Simulation summary

BaTa3Se6 (space group P63/mcm) was studied in hybrid DFT (HSE06), where its theoretical band gap equals 0.00 eV.
NiIr4CuGa2 (space group P4/mmm, #123) was studied in DFT (r2SCAN), where its theoretical band gap equals 0.00 eV.
Within DFT (r2SCAN), AgZnAl6 (space group Amm2, #38) is found to have a theoretical band gap of 0.00 eV.
Ba2CoIr3O12 (space group C2/m, #12) was studied in hybrid DFT (HSE06), where its theoretical band gap equals 0.00 eV.
Within r2SCAN+rVV10, KNa2CeCl8 (space group P2/m, #10) is found to have a theoretical band gap of 0.80 eV.
Within r2SCAN+rVV10, NbSeS (space group P-6m2, #187) is found to have a theoretical band gap of 0.00 eV.
Li2MgPb (space group Fm-3m, #225) was studied in hybrid DFT (HSE06), where its theoretical band gap equals 0.00 eV.
Within hybrid DFT (HSE06), NaIn2GaF6 (space group Fm-3m) is found to have a theoretical band gap of 4.08 eV.